Computed values

r2SCAN gives ScBeCuS3 [R3m] a calculated band gap of 1.1 eV.

DD-r2SCANH with spin-orbit coupling predicts that Al2CaTe4 [I422] has a calculated band gap of 2.2 eV.

HSE06 gives Sn3Hg3Rb4F18 [P-3] a calculated band gap of 3.1 eV.

DD-r2SCANH with spin-orbit coupling gives VBiO4 [Pmn2_1] a calculated band gap of 4.0 eV.